{"formula": "CaAg2Se2", "sg": "P-3m1", "xc": "PET-OMat-S (machine-learned potential)", "E_f [eV/atom]": -0.85}
{"formula": "orthorhombic Fr₂MgSe₂", "sg": "Ibam", "xc": "HSE", "E_f [eV/atom]": -1.33}
{"formula": "MnCoPtGa", "sg": "F-43m", "xc": "PET-OMat-S (machine-learned potential)", "E_f [eV/atom]": -0.38}
{"formula": "tetragonal ScHf₂Si₂", "sg": "P4/mbm", "xc": "GGA-PBEsol", "E_f [eV/atom]": -0.81}